Relaxed structures from a DFT study of the aqueous cleavage of the Si-Si bond of SiF2-Si on an edge of a ten-atom cage cut from silicon and capped with H, as on a (100) face (a cluster model of silicon) by water (helped by H3PO4); 3 further explicit waters

They can include metastable forms and fragments. Learned potentials proposed many of the starting structures.

The reactants' complex (2 F, 25 H, 8 O, 1 P and 10 Si atoms, singlet), relaxed in B3LYP-D4 in a continuum of water:
46
pbc="F F F"
F 3.097 -0.292 1.231
Si 1.836 0.719 1.44
F 2.521 1.655 2.628
Si -0.049 -0.14 2.539
Si -0.822 1.716 3.76
Si -1.276 3.486 2.276
Si -2.947 2.785 0.779
Si -2.179 0.942 -0.46
Si -1.753 -0.782 1.07
Si -0.317 1.676 -1.682
Si 1.399 2.315 -0.223
Si 0.608 4.145 1.028
O -1.217 -4.849 -0.413
O 1.079 -2.117 -2.624
P 1.837 -1.668 -1.314
O 3.145 -1.003 -1.855
O 0.981 -0.831 -0.431
O 2.415 -2.938 -0.602
O 0.903 -4.116 1.093
O 3.048 0.913 -3.605
O -1.434 -2.905 -2.416
H 0.345 -1.251 3.454
H -2.083 1.379 4.48
H 0.182 2.138 4.775
H -1.775 4.657 3.056
H -3.3 3.906 -0.136
H -4.175 2.416 1.538
H -3.253 0.512 -1.405
H -2.995 -0.943 1.883
H -1.491 -2.084 0.416
H -0.754 2.91 -2.402
H 0.118 0.709 -2.718
H 2.648 2.678 -0.954
H 1.668 4.665 1.935
H 0.198 5.257 0.125
H -1.351 -4.16 -1.103
H -2.054 -4.878 0.077
H 0.61 -3.527 1.805
H 2.184 0.967 -4.047
H 0.115 -2.38 -2.516
H 1.801 -3.378 0.095
H 0.079 -4.367 0.595
H 3.047 -0.248 -2.524
H 3.159 1.777 -3.177
H -2.06 -2.19 -2.213
H -1.742 -3.278 -3.259

The products' complex (2 F, 25 H, 8 O, 1 P and 10 Si atoms, singlet), relaxed in B3LYP-D4 in a continuum of water:
46
pbc="F F F"
F -0.699 0.835 2.995
Si 0.454 1.119 1.9
F 0.691 2.716 2.069
Si 2.447 -0.014 2.258
Si 3.418 -0.155 0.121
Si 2.537 -1.848 -1.251
Si 2.41 -3.856 -0.043
Si 0.98 -3.571 1.796
Si 2.034 -2.088 3.276
Si -1.141 -2.758 1.154
Si -1.299 -2.597 -1.18
Si 0.438 -1.41 -2.228
O -0.107 0.804 0.422
O -2.589 0.819 -0.203
P -3.386 2.081 -0.234
O -4.862 1.907 0.313
O -3.537 2.66 -1.678
O -2.878 3.199 0.723
O -1.596 2.264 -3.282
O -0.756 4.46 0.123
O 0.456 2.69 -1.554
H 3.282 0.84 3.148
H 3.285 1.172 -0.542
H 4.871 -0.433 0.293
H 3.52 -2.02 -2.362
H 3.761 -4.257 0.44
H 1.897 -4.938 -0.929
H 0.803 -4.878 2.493
H 1.207 -1.864 4.493
H 3.344 -2.654 3.701
H -1.406 -1.457 1.814
H -2.172 -3.719 1.638
H -1.205 -3.996 -1.687
H 0.515 -1.929 -3.625
H 0.15 0.039 -2.315
H -1.56 1.34 -3.575
H -2.624 -2.062 -1.595
H -1.094 0.802 0.184
H -5.365 1.178 -0.089
H -2.01 3.7 0.458
H -0.782 2.393 -2.731
H -2.759 2.472 -2.331
H -0.263 3.907 -0.535
H -0.208 4.419 0.924
H 1.381 2.76 -1.833
H 0.416 1.929 -0.932

An intermediate (2 F, 25 H, 8 O, 1 P and 10 Si atoms, singlet), relaxed in B3LYP-D4 in a continuum of water:
46
pbc="F F F"
F 3.016 -0.301 -0.068
Si 1.681 0.587 0.373
F 2.648 1.481 1.473
Si 0.146 -0.127 1.996
Si -0.126 1.664 3.487
Si -0.797 3.573 2.289
Si -2.842 3.099 1.232
Si -2.571 1.327 -0.287
Si -1.911 -0.551 0.959
Si -1.027 2.026 -1.912
Si 1.038 2.455 -0.893
Si 0.749 4.213 0.636
O -0.984 -4.498 0.887
O -0.435 -1.968 -2.679
P 0.912 -1.505 -2.065
O 1.632 -0.836 -3.273
O 0.69 -0.563 -0.904
O 1.762 -2.741 -1.645
O 3.892 0.274 -2.71
O 1.596 -3.617 0.724
O -1.576 -4.037 -1.758
H 0.635 -1.341 2.718
H -1.181 1.363 4.497
H 1.134 1.94 4.232
H -0.994 4.707 3.241
H -3.331 4.314 0.519
H -3.865 2.739 2.255
H -3.886 1.048 -0.939
H -2.963 -0.77 1.996
H -1.867 -1.772 0.118
H -1.566 3.279 -2.518
H -0.907 1.029 -3.007
H 2.07 2.818 -1.91
H 2.045 4.593 1.265
H 0.213 5.429 -0.042
H -1.051 -5.433 1.141
H -1.564 -4.026 1.506
H 3.847 1.236 -2.83
H 0.664 -3.911 0.872
H -0.898 -2.797 -2.265
H 3.931 0.145 -1.744
H 1.689 -3.059 -0.661
H 1.775 -2.954 1.409
H 2.524 -0.377 -3.073
H -1.408 -4.194 -0.796
H -2.539 -3.959 -1.844

An intermediate (2 F, 25 H, 8 O, 1 P and 10 Si atoms, singlet), relaxed in B3LYP-D4 in a continuum of water:
46
pbc="F F F"
F -1.341 0.998 1.27
Si -0.353 -0.446 1.025
F 0.514 -2.019 0.798
Si 0.436 0.313 -1.066
Si 0.783 2.633 -0.983
Si 2.207 3.169 0.807
Si 4.274 2.12 0.427
Si 3.978 -0.208 0.334
Si 2.524 -0.685 -1.452
Si 3.158 -0.895 2.427
Si 1.07 0.099 2.82
Si 1.361 2.427 2.87
O -1.638 -2.724 -2.742
O -5.911 -0.922 -1.34
P -4.345 -1.028 -1.139
O -3.65 0.187 -1.824
O -4.143 -0.911 0.403
O -3.906 -2.314 -1.755
O -1.784 -1.353 1.23
O -3.162 2.161 -0.308
O -0.148 -3.799 -1.052
H -0.489 -0.001 -2.197
H -0.503 3.372 -0.845
H 1.426 3.109 -2.242
H 2.408 4.648 0.853
H 4.86 2.613 -0.852
H 5.228 2.468 1.519
H 5.301 -0.853 0.082
H 2.4 -2.157 -1.636
H 3.151 -0.142 -2.693
H 3.067 -2.38 2.489
H 4.153 -0.475 3.457
H 0.524 -0.362 4.133
H 2.33 2.822 3.933
H 0.076 3.119 3.17
H -0.995 -3.159 -2.019
H -2.574 -2.536 -2.318
H -1.65 -2.313 1.189
H -2.474 1.804 0.299
H -6.332 -0.124 -0.974
H -3.18 -1.048 0.744
H -1.257 -1.865 -2.999
H -2.736 2.898 -0.774
H -3.465 1.019 -1.235
H 0.139 -3.152 -0.362
H 0.669 -4.105 -1.477

An intermediate (2 F, 25 H, 8 O, 1 P and 10 Si atoms, singlet), relaxed in B3LYP-D4 in a continuum of water:
46
pbc="F F F"
F -0.181 1.491 3.386
Si 0.242 1.051 1.892
F 0.544 2.483 1.187
Si 2.16 -0.259 1.866
Si 3.063 -0.322 -0.314
Si 2.788 -2.322 -1.517
Si 2.907 -4.155 -0.061
Si 1.118 -4.016 1.451
Si 1.664 -2.292 2.94
Si -0.926 -3.678 0.339
Si -0.989 -1.804 -1.083
Si 0.709 -2.362 -2.605
O -1.118 0.43 1.251
O -3.529 1.482 1.263
P -3.569 2.686 0.26
O -5.031 3.263 0.413
O -3.372 2.328 -1.174
O -2.54 3.719 0.803
O -1.242 1.346 -2.088
O -1.232 5.061 -0.909
O 0.586 3.083 -1.571
H 3.096 0.526 2.723
H 2.499 0.831 -1.07
H 4.519 -0.057 -0.136
H 3.926 -2.38 -2.485
H 4.204 -4.185 0.674
H 2.815 -5.414 -0.854
H 1.062 -5.27 2.263
H 0.571 -2.033 3.918
H 2.878 -2.676 3.715
H -1.961 -3.576 1.415
H -1.205 -4.981 -0.343
H -2.216 -2.18 -1.888
H 0.61 -3.698 -3.274
H 0.79 -1.368 -3.72
H -0.475 1.992 -1.888
H -1.06 -0.198 0.445
H -2.628 1.04 1.322
H -5.274 3.579 1.301
H -2.024 4.29 0.109
H -1.07 0.483 -1.601
H -2.119 1.751 -1.701
H -0.51 4.461 -1.21
H -0.788 5.828 -0.515
H 1.309 3.158 -2.215
H 1.002 2.866 -0.718
